DFT results

HSE06 gives Pt on Sn's site in rutile SnO2 in P42/mnm (charge +1, spin 1/2, about D2h symmetry, nucleus: Sn with 6 O at 2.06 to 2.07 Å, 5.87 Å from the atom with the most spin, mean of 4 alike) (remark: the isotropic part lacks core polarization) an isotropic ¹¹⁹Sn hyperfine coupling constant A_iso of 2.33 MHz and an A_dip(¹¹⁹Sn) (A∥ = A_iso + 2A_dip) of -0.07 MHz.
PBEsol on HSE06 geometries gives an O atom occupying an As lattice site next to a Sn atom occupying a Ga lattice site in gallium monoarsenide (charge +1, spin 1/2, about C3v symmetry, nucleus: Sn with 3 As at 2.61 Å and 1 O at 2.97 Å, part of the defect and with the most spin) (remark: this charge is never the stable one; the isotropic part lacks core polarization) an isotropic ¹¹⁹Sn hyperfine coupling constant A_iso of -3699 MHz and an A_dip(¹¹⁹Sn) (A∥ = A_iso + 2A_dip) of -249 MHz.